Simulation summary

| formula | space group | system | method | result |
|---|---|---|---|---|
| RbCuMnTe2 (rubidium copper manganese telluride) | I-4m2 | +2.4% uniaxial deformation along [001], cell otherwise fixed | DFT-PBEsol | largest local magnetic moment (spin contribution) 4.084 Bohr magnetons; strain energy per atom 1.601 meV/atom; σ (uniaxial, tension positive) 0.836 GPa |
| ZrTiPd2Si2 (zirconium titanium palladium silicide) | R3m | (11-20) plane strained biaxially by +0.8% | DFT-HSE06 | calculated lowest direct bandgap 1.671 eV; median energy of optical transitions 3.495 eV; strain energy per atom 1.718 meV/atom; average in-plane stress (σ_xx + σ_yy)/2 (tensile > 0) 2.147 GPa |